crystal; system; functional; remark; isotropic hyperfine interaction with the indium-115 nucleus [MHz]; principal value of A(¹¹⁵In) with the smallest magnitude [MHz]; principal hyperfine parameter Aii of ¹¹⁵In (second largest in magnitude) [MHz]; A_max(¹¹⁵In) (hyperfine principal value of largest magnitude) [MHz]
low-density non-crystalline InGaZnO4 (mass density 5.53 g/cm³); "In atom (neighbours O at 2.11, 2.12, 2.14, 2.23, 2.29 and 2.32 Å; nearest metal Ga at 3.07 Å; 5.43 Å from the defect) at an O vacancy (charge +1; the missing O was bonded to 3 In; nearest metals In at 2.1 Å, In at 2.3 Å, In at 2.4 Å, Ga at 3.6 Å and Zn at 3.7 Å)"; r2SCAN; "not checked against measurements; a learned potential made the glass; this method's Ga and In couplings were 30 to 70% too small in two measured radicals; the isotropic part lacks core polarization; this form is never the stable one in HSE06"; 126; 124; 124; 129